ordered Hg0.5Zn0.5S (Pna21), (100)-oriented surface, 10.2 Å film
functional: DFT-HSE06
theoretical band gap: 2.14 eV

Ag4Au (I4/mmm), (110)-oriented surface, 6.1 Å film
functional: DFT-HSE06
theoretical band gap: 0.00 eV

In2BP2As (Cm)
functional: DFT-HSE06
theoretical band gap: 0.70 eV

Al2BPAs2 (P3m1), (11-20) surface, 7.5 Å film
functional: DFT-r2SCAN
theoretical band gap: 1.07 eV